First-principles data

compound; space group; system; functional; remark; result
F-terminated Si(100)-(2×1) (one F per dimer atom); -; one impact of a neutral 25 eV Ne atom, incident along the surface normal, on a trajectory passing 1.31 Å from the Si atom 2.5 Å below the top and 0.63 Å from the Si atom 3.9 Å below the top, substrate at 0 K, depth measured down from the topmost host atom, negative above it; r²SCAN molecular dynamics; one trajectory, not a mean; "increase in potential energy at t = 26.3 fs 1.48 eV; increase in potential energy at t = 30.7 fs 3.41 eV; increase in potential energy at t = 45.9 fs 14.20 eV; increase in potential energy at t = 69.8 fs 9.86 eV; increase in potential energy at t = 214.7 fs 13.45 eV; increase in potential energy at t = 343.7 fs 10.88 eV"
bare GeO2(110) in the rutile structure; -; ordered monolayer of the alcohol C8H18O (R-OH → RO* + H*, R = octyl, H* on a surface anion); rev-vdW-DF2; "this kind of calculation missed its lab check; sensitive to the slab's thickness; at one density or more, protons moved, so the layer isn't quite the equation's product"; surface density that minimises the energy per adsorbed molecule (2.8, 3.74 and 4.2 compared) 2.80 molecules/nm²
zinc-blende SiGe; F-43m; Pd_Si defect, an ordered alloy, charge -1, spin 1/2, about C1 symmetry, nucleus: Ge with 4 Si at 2.40 Å, 5.96 Å from the atom with the most spin; r²SCAN on HSE06 geometries; "not the lowest state that a search found; the ground state is unsure; sensitive to the k-mesh; the isotropic part lacks core polarization"; "isotropic hyperfine coupling A_iso of the ⁷³Ge nucleus -16.9 MHz; b(⁷³Ge) (hyperfine tensor with A∥ = a + 2b) -1.53 MHz"
4H-SiC; -; B_C–Mg_Si pair, 4H polytype, charge 0, spin 1/2, on the hexagonal site of Si and the quasi-cubic site of C, about C1 symmetry, nucleus: Mg with 3 C at 2.05 to 2.15 Å and 1 B at 2.29 Å, part of the defect, 2.15 Å from the atom with the most spin; r²SCAN on HSE06 geometries; this charge is never the stable one; "CQ(²⁵Mg) -20.1 MHz; N↑ − N↓ in the atom's Voronoi cell 0.035 electrons"